DD-PBE0 on HSE06 geometries predicts that a F_O-Fᵢ pair in baddeleyite (zirconia) (charge -1, spin 1/2, on the O site with 3 Zr at a mean 2.09 Å, about C1 symmetry, nucleus: Zr with 7 O at 2.07 to 2.32 Å, 3.37 Å from the atom with the most spin) (remark: hardly checked against measurements for such a metal; the orbital term is left out, and may be large; the isotropic part lacks core polarization) has a b(⁹¹Zr) (axial hf coupling, A∥ = a + 2b) of 2.44 MHz.
r2SCAN gives a Zn atom (bonded to 5 O; 3.11 Å from the defect) at interstitial H (charge -1; as H on metal; nearest metals Zn at 1.6 Å, Zn at 1.8 Å, Zn at 3.1 Å, Zn at 3.2 Å and Ga at 3.3 Å) in amorphous Ga-Zn oxide (Ga:Zn = 1:5) (remark: such values missed their lab check; a learned potential made the glass; usually not the lowest form at this charge) a ⁶⁷Zn quadrupole coupling C_Q (eQV_zz/h) of -21.2 MHz and an EFG asymmetry parameter η of 0.81.